Compound	System	Theory	Remark	Bader charge of Si (with the core hole, counting its charge) [e]
bare Si(111), with adatoms and rest atoms (2×2)	surface Si atom (bonded to 3 Si, and to O of the adsorbate; 1.1 Å below the adsorbate-free surface's top heavy atom) beside reacted MoO2Cl2 (split into ClMoO2 (on Si) and Cl (on Si)), coverage 0.65 per nm²	r2SCAN on r2SCAN+rVV10 geometries	the real surface's full reconstruction is left out; other products may be lower; less sure, as electrons probably drifted into a level that the hole pulls down	-0.21